Calculated properties

With r²SCAN+rVV10, we obtain for the reaction Ru(C6H6)(chd) → Ru(C6H6)* + chd (Ru(C6H6)(chd) = (benzene)(1,3-cyclohexadiene)ruthenium) at a full inhibitor layer of acetic acid (bound by AcOH + NH2* → C2H3O2* + NH3; 4.3 per nm²), less one molecule per cell, on a-Si$_{3}$N$_{4}$ surface bearing 4.3 NH$_{2}$ groups and 4.3 NH groups per nm² (supercell area of 1.16 nm²) (remark: not checked against measurements; from a constrained structure, not a true saddle; its edge-sharing tetrahedra may be unusually reactive; one patch of a glass that a learned potential made; the constraint may raise the top; the slab has a lower form) an energy of the transition state with respect to the separated reactants of 2.64 eV, an E$_{TS}$ − E$_{IS}$, with the adsorbed state as initial state (IS) of 3.51 eV and a transition-state energy difference between the inhibited and uninhibited surfaces (inhibited − uninhibited, each at its best site) of 0.82 eV. Calculations on the reaction Ru(tmm)(CO)3 → Ru(tmm)(CO)2* + CO (Ru(tmm)(CO)3 = tricarbonyl(trimethylenemethane)ruthenium) at a full inhibitor layer of butyltrihydroxysilane (bound by Si(nBu)(OH)3 + H* → SiC4H11O2* + H2O; 2.8 per nm²), less one molecule per cell, on a-SiO$_{2}$ with an OH site density of 4.1 sites/nm² (supercell area of 1.45 nm²) with ωB97M-V//r²SCAN+rVV10 (remark: not checked against measurements; one patch of a glass that a learned potential made; the slab has a lower form) yield an energy of the transition state with respect to the separated reactants of 0.86 eV, an E$_{TS}$ − E$_{IS}$, with the adsorbed state as initial state (IS) of 1.58 eV, a transition-state energy difference between the inhibited and uninhibited surfaces (inhibited − uninhibited, each at its best site) of 0.02 eV, a reaction energy from the separated reactants to the adsorbed products of 0.71 eV and an energy of the separated products relative to the separated reactants of 0.88 eV. Calculations on the reaction HfI4 → HfI3* + I* at a full inhibitor layer of butanethiol (bound by BuSH → C4H9* + S* + ½ H2; 2.7 per nm²) on bare W(110) (1.48 nm² cell) with optB88-vdW//r²SCAN+rVV10 (remark: not checked against measurements; from a constrained structure, not a true saddle; the inhibitors move aside, over an unknown barrier; the top may be a constrained point on the way into the layer) yield an energy of the transition state with respect to the separated reactants of -0.25 eV and a transition-state energy difference between the inhibited and uninhibited surfaces (inhibited − uninhibited, each at its best site) of 4.22 eV. Calculations on the reaction [C4H4S]* + Ru(tmm)(CO)3 → [C4H4S]Ru(tmm)(CO)2* + CO (Ru(tmm)(CO)3 = tricarbonyl(trimethylenemethane)ruthenium) at a full inhibitor layer of thiophene (bound by thiophene → C4H4S*; 2.5 per nm²) on bare Ru(0001) (1.57 nm² cell) with optB88-vdW//r²SCAN+rVV10 (remark: not checked against measurements; an unconfirmed saddle) yield an energy of the transition state with respect to the separated reactants of -0.08 eV and an E$_{TS}$ − E$_{IS}$, with the adsorbed state as initial state (IS) of 0.82 eV. With rev-vdW-DF2//r²SCAN+rVV10, we obtain for the reaction MoCl5 → MoCl4* + Cl* at a full inhibitor layer of HCOOH (bound by HCOOH + OH* → CHO2* + H2O; 4.5 per nm²), less one molecule per cell, on a-Al$_{2}$O$_{3}$ with an OH site density of 7.2 sites/nm² (supercell area of 1.11 nm²) (remark: not checked against measurements; from a constrained structure, not a true saddle; one patch of a glass that a learned potential made; the slab has a lower form) an energy of the transition state with respect to the separated reactants of 0.57 eV, an E$_{TS}$ − E$_{IS}$, with the adsorbed state as initial state (IS) of 1.87 eV and a transition-state energy difference between the inhibited and uninhibited surfaces (inhibited − uninhibited, each at its best site) of 1.98 eV.